{"formula": "polar orthorhombic HfO2 (space group 29) with cation-site Tm at 6.25% and compensating O vacancies on 1.56% of the O sublattice", "case": "unstressed, one Hf30Tm2O63 special quasi-random structure, single-domain, long axis labelled 1, positive 3 along the polarization relative to the fluorite parent phase", "xc": "HSE06", "remark": "not checked against measurements", "piezoelectric charge coefficient (d33) [pm/V]": -1.5, "piezoelectric charge coefficient (d31) [pm/V]": -3.4, "piezoelectric charge coefficient (d32) [pm/V]": -1.6, "piezoelectric charge coefficient (d15) [pm/V]": -3.2, "piezoelectric charge coefficient (d24) [pm/V]": 5.6, "d33,f of a substrate-clamped film along the c axis [pm/V]": -2.93}
{"formula": "a-In-Ga-O (In:Ga = 1:5) containing an H_i defect", "case": "Δμ = 0 relative to ½H2, EF = CBM, sample 3 with 180 atoms", "xc": "DD-PBE0", "remark": "a learned potential made the glass; not checked against measurements", "defect formation energy at the lowest-energy site (q = -1, OH beside two trapped electrons) [eV]": -0.12}
{"formula": "one bismuth atom on an unsupported 1T-phase ZrS2 monolayer with one sulfur vacancy on the upper side", "xc": "rev-vdW-DF2 on r²SCAN+rVV10 geometries", "remark": "the same calculation in r2SCAN+rVV10 missed its lab check; may not be converged", "relative energy of the deepest site (zero: adatom on pristine sheet) [eV]": -1.87, "ETS for penetration vs. adatom on the pristine sheet [eV]": 1.60}
{"formula": "zircon (ZrSiO4)", "case": "Zr vacancy, charge -1, spin 1/2, about C1 symmetry, nucleus: O with 1 Si at 1.70 Å and 1 Zr at 2.38 Å, with the most spin", "xc": "HSE06", "remark": "this charge is never the stable one; the state is in doubt", "PAW-sphere p spin population of the atom [electrons]": 0.699}
{"formula": "threefold-coordinated Si atom with one dangling bond and three C neighbours, near the interface between Al2O3 and 4H-SiC(0001)", "case": "0.8 Å into the 4H-SiC from interface 1, the Si face, (0001), of 4H-SiC against Al2O3, total charge 0, reaction: Si• + HCl → Si-Cl + H", "xc": "HSE06", "remark": "one path at one site in one model; a doubtful saddle; no saddle lies above both ends; the path dips below its end; not checked against measurements", "reverse reaction barrier [eV]": 0.72}
{"formula": "a Si vacancy near the interface of Al2O3 on Si(001)", "case": "3.0 Å into the Si from interface 2, the lower (001) face of Si against Al2O3, at a site bonded to 4 Si, Fermi level at the VBM of Si, against Si", "xc": "r²SCAN", "remark": "one site in one model; not checked against measurements", "formation energy (q = -1) [eV]": 4.52}
{"formula": "hydrogenated amorphous silicon, with 10% H (modelled as H12Si108)", "case": "reaction Si-Si + H2S → Si-SH + H-Si of one molecule with one Si-Si bond, at one 2.35 Å bond picked for a low transition state, with the attacked Si bonded to 4 Si, and the leaving Si to 4 Si at angles of 99°, 104° and 119° to the bond", "xc": "r²SCAN on r²SCAN+rVV10 geometries", "remark": "not checked against measurements; a learned potential made the glass; some cells of the glass have a lower form", "initial-state energy (molecule next to the bond) referenced to the free gas and the bare glass [eV]": 0.02}
{"formula": "CHNH2* → CNH2* + H* on the Si-terminated Mo5Si3(110) surface", "xc": "rev-vdW-DF2", "remark": "this method missed its lab check", "forward activation barrier from the adsorbed reactant [eV]": 0.61}
{"formula": "amorphous mixed oxide of indium, gallium and zinc in the atomic proportions 4:2:3", "case": "In atom (neighbours O at 2.06, 2.07, 2.10, 2.15 and 2.34 Å; nearest metal Ga at 2.97 Å; 4.13 Å from the defect) at an O vacancy with one H 3.1 Å away (charge 0; as H on metal; the missing O was bonded to 1 In, 1 Ga and 2 Zn; the metals nearest to the vacant site are Zn at 1.9 Å, In at 2.2 Å, In at 2.4 Å, Ga at 2.7 Å and Ga at 3.4 Å)", "xc": "HSE06 on r²SCAN geometries", "remark": "a learned potential made the glass; it may ionize in a larger cell; this form is never the stable one in HSE06", "spin-up minus spin-down s-electron count in the atomic PAW sphere [electrons]": 0.004, "atomic p spin population (PAW sphere) [electrons]": 0.003, "nd↑ − nd↓ in the atom's PAW sphere [electrons]": 0.001}
{"formula": "unmodified ruthenium (0001)", "case": "ordered monolayer of the carboxylic acid C7HF5O2 (R-COOH → RCOO* + ½ H2, R = pentafluorophenyl)", "xc": "r²SCAN+rVV10 on rev-vdW-DF2 geometries", "remark": "not checked against measurements; a small difference, which magnifies errors", "differential reaction energy per molecule from 2.65 to 3.17 molecules/nm² (negative = favorable) [eV]": -2.7, "differential reaction energy per molecule from 3.17 to 3.97 molecules/nm² (negative = favorable) [eV]": -2.4}
{"formula": "amorphous mixed oxide of indium, gallium and zinc in the atomic proportions 3:2:1", "case": "In atom (bonded to 6 O at 2.07 to 2.41 Å), quenched, defect-free, sample ID 8", "xc": "LAK on r²SCAN geometries", "remark": "such values missed their lab check, which had only other elements; a learned potential made the glass; the sign means little, as η is near 1", "¹¹⁵In NMR quadrupolar coupling parameter C_Q [MHz]": -204}
{"formula": "zinc-blende SiGe", "sg": "F-43m", "case": "vacancy of Ge next to interstitial H, an ordered alloy, net spin 0 μB at charge -1 and 1 μB at charge -2", "xc": "r²SCAN", "remark": "the same atoms are lower as another defect; the spin is unsure; from an extrapolated curve; such barriers missed their lab check, and real ones can be far lower", "classical hole trapping barrier from configuration-coordinate potential energy curves, defect charge -2 before capture [eV]": 0.70}
{"formula": "O-covered Ir(111) (0.25 ML, fcc sites, 2×2)", "case": "C atom (bonded to 2 H and 2 C) of intact adsorbed EtCOOH, adsorbed at a surface density of 0.98 × 10¹⁴ per cm²", "xc": "r²SCAN ΔSCF on r²SCAN+rVV10 geometries", "remark": "not checked against measurements; at best metastable, as a reacted form is lower", "initial-state part of the C 1s shift (relative to C bonded to 2 H and 2 C in gaseous EtCOOH, after adding the adsorbate-free surface's work function) [eV]": 1.18}
{"formula": "4H-SiC", "case": "pair made of an Al dopant on a Si site and a Sc dopant on a Si site, energetically preferred configuration in each charge state", "xc": "r²SCAN", "remark": "not checked against measurements", "algebraically smallest eigenvalue of Pij, the elastic dipole tensor, in the -1 charge state with EF at the valence-band edge (positive if the crystal expands) [eV]": 15.0, "intermediate principal double-force moment of the defect (elastic dipole, positive = expansive), charge -1, Fermi level at the top of the valence band [eV]": 19.2, "maximum principal elastic dipole, charge -1, EF − E_VBM = 0 (positive for expansion) [eV]": 19.9}
{"formula": "(CH3)2NNH2/Rh(111) with 1.9 acac nm⁻² preadsorbed", "case": "1.57 nm² cell, acac: acetylacetonate", "xc": "rev-vdW-DF2", "remark": "this method missed its lab check on clean surfaces; the clean surface's cell may differ in width", "adsorption energy difference from the bare surface (positive if weaker) [eV]": -0.07}
{"formula": "Ge,Sn-codoped polar orthorhombic ZrO2 (Pca2₁) with 3.12% Ge and 3.12% Sn on the cation sites", "case": "stress-free, one Zr30GeSnO64 SQS, homogeneous ferroelectric reversal, oxygen shifting across the cation planes via the Pbcm phase", "xc": "PBEsol", "remark": "the same calculation in r2SCAN+rVV10 missed its lab check; real films switch at far lower fields", "Ec (intrinsic, max. path slope, forward) [MV/cm]": 14.7, "homogeneous-switching coercive field from the path's steepest slope, backward [MV/cm]": 14.5}
{"formula": "Si–H bond breaking in the silicon cluster model Si(SiH3)F2–H by neutral HF and the H3O⁺ cation in aqueous solution", "case": "associative route in 1 M pre-associated etchant with 3 extra explicit solvent waters", "xc": "ωB97M-V/SMD//B3LYP-D4", "remark": "this method missed its lab check; in ωB97M-V/SMD it lies below a neighboring minimum, so is no barrier from that side", "ΔG at 25 °C from the separated reactants to the first transition state (Si–F bond formation with hydrogen transfer) [kJ mol⁻¹]": 33.9}
{"formula": "(001)-cut slab of alpha-PbO2-type TiO2 (Pbcn) with 6 cationic layers and vacuum on both sides", "case": "indexing cell 4.5 × 5.5 × 4.9 Å, surface cell 2×1, H2O coverage per face: 3 per 50 Å²", "xc": "r²SCAN+rVV10", "remark": "not checked against measurements; sensitive to the arrangement of H; the k-mesh can miss a band edge", "ionization energy averaged over both surfaces [eV]": 6.55, "mean of the top- and bottom-surface EAs [eV]": 3.58, "theoretical band-gap energy (counting any surface states) [eV]": 3.0}
{"formula": "Si2N2O", "sg": "Cmc2_1", "case": "decohesion between adjacent (110) planes, sinoite, c < b < a, separation between layers spaced 1.47 Å, N outermost on each face", "xc": "r²SCAN", "remark": "on a k-mesh that may miss the band edges", "theoretical Eg (rigid opening δ = 0.15 Å) [eV]": 5.59, "theoretical Eg (rigid opening δ = 0.3 Å) [eV]": 5.47, "theoretical Eg (rigid opening δ = 0.45 Å) [eV]": 5.21, "theoretical Eg (rigid opening δ = 0.6 Å) [eV]": 4.72, "theoretical Eg (rigid opening δ = 0.8 Å) [eV]": 3.79, "theoretical Eg (rigid opening δ = 1.05 Å) [eV]": 2.91}
{"formula": "amorphous In-Ga oxide (In:Ga = 1:2)", "case": "In atom (neighbours O at 2.09, 2.14, 2.14, 2.17 and 2.26 Å; nearest metal Ga at 3.07 Å; 6.3 Å from the defect) at an O vacancy holding one H (charge 0; as H on metal; the missing O was bonded to 2 In and 2 Ga; nearest metals Ga at 1.8 Å, In at 2.0 Å, In at 2.3 Å, Ga at 2.5 Å and Ga at 3.7 Å)", "xc": "HSE06 on r²SCAN geometries", "remark": "not checked against measurements; a learned potential made the glass; it may ionize in a larger cell; this method's Ga and In couplings were 30 to 70% too small in two measured radicals; the isotropic part lacks core polarization; this form is never the stable one in HSE06", "¹¹⁵In hyperfine tensor average (Axx + Ayy + Azz)/3 [MHz]": 37.9, "principal ¹¹⁵In hyperfine coupling constant of least magnitude [MHz]": 37.0, "¹¹⁵In A-tensor principal value (middle by absolute value) [MHz]": 37.4, "strongest principal hyperfine coupling to the indium-115 nucleus [MHz]": 39.1}
{"formula": "Si2H6 adsorbed on Si-terminated CoSi2(111) with 4.0 Cp groups per nm² adsorbed beforehand", "case": "slab cell with a surface area of 1.49 nm²", "xc": "rev-vdW-DF2", "remark": "the layer has a lower arrangement that the search missed", "longest silicon-hydrogen bond length in the adsorbate [Å]": 1.50, "Si–Si bond length in the adsorbate [Å]": 2.35}
{"formula": "clean GaN(10-10) slab", "case": "Si atom (bonded to N and 3 C) of intact adsorbed SiMe3(NMe2), adsorbed at a surface density of 1.01 × 10¹⁴ per cm²", "xc": "PBEsol ΔSCF on r²SCAN+rVV10 geometries", "remark": "its lab check passed, but had no case like this; at best metastable, as a reacted form is lower", "EB(Si 2p3/2) (adsorbate-free surface E_vac = 0, calibrated to one experimental line) [eV]": 106.12}
{"formula": "bare (010) surface of α-MoO3", "case": "ligand transfer O* + POCl3 → O-POCl2* + Cl*, which hands Cl to a top Mo atom (originally bonded to 6 O), 1.29 nm² slab cell", "xc": "transition-state theory on HSE06-D3(BJ)//r²SCAN+rVV10", "remark": "not checked against measurements; the slab may be too thin", "log10 r (r in s⁻¹ per free site) from the gas phase at 1 Torr, 150 °C": -22.2, "log10 r (r in s⁻¹ per free site) from the gas phase at 1 Torr, 250 °C": -17.9, "log10 r (r in s⁻¹ per free site) from the gas phase at 1 Torr, 350 °C": -14.9, "log10 of the unimolecular rate constant in s⁻¹ at 150 °C, adsorbed state to transition state": -16.2, "log10 of the unimolecular rate constant in s⁻¹ at 250 °C, adsorbed state to transition state": -10.8, "log10 of the unimolecular rate constant in s⁻¹ at 350 °C, adsorbed state to transition state": -7.2}
{"formula": "antipolar o-ZrO2 (100) film (Pbca, freestanding, 6 cation layers thick)", "case": "2 adsorbed NH3 per face per 27 Å² surface unit cell, indices based on a 10.1 × 5.3 × 5.1 Å unit cell", "xc": "r²SCAN+rVV10", "remark": "not checked against measurements; the bare film is only metastable; sensitive to the arrangement of H", "ionization energy shift with respect to the bare film (referenced to the bulk band edge, average of both faces) [eV]": -3.12}